DFT results

According to CCSD(T)//ωB97X-D3(BJ), the reaction CHF$_2$O(g) + e⁻ → CHF$_2$⁺(g) + O(g) + 2e⁻ (parent molecule: difluoromethoxy radical) (remark: not checked against measurements) has a thermodynamic threshold (T = 0 K) of 12.86 eV.
At the transition-state theory on ωB97M-V//r²SCAN+rVV10 level, the reaction N-HfCl2(NH2)* + NH3 → N-HfCl(NH2)2* + HCl (co-reactant's ligand exchange; following N-H* + HfCl4 → N-HfCl3* + HCl and then N-HfCl3* + NH3 → N-HfCl2(NH2)* + HCl; the grafted Hf is bonded to one N and three NH2 of the surface) on beta-Si$_3$N$_4$ (0001) surface, 6.0 NH$_2$/nm² + 6.0 NH/nm² (cell cross-section 1.50 nm² parallel to the surface) (remark: r2SCAN+rVV10 missed its lab check on barriers; the products lie above the transition state) shows a lg(r/s⁻¹) per free surface site, gas → TS, 1 Torr, 100 °C of -6.4, a lg(r/s⁻¹) per free surface site, gas → TS, 1 Torr, 200 °C of -4.6, a lg(r/s⁻¹) per free surface site, gas → TS, 1 Torr, 300 °C of -3.4, a lg(r/s⁻¹) per free surface site, gas → TS, 1 Torr, 400 °C of -2.5, a common logarithm of the rate constant in s⁻¹ for going from an intermediate over the barrier at 100 °C of -2.7 and a common logarithm of the rate constant in s⁻¹ for going from an intermediate over the barrier at 200 °C of 0.6.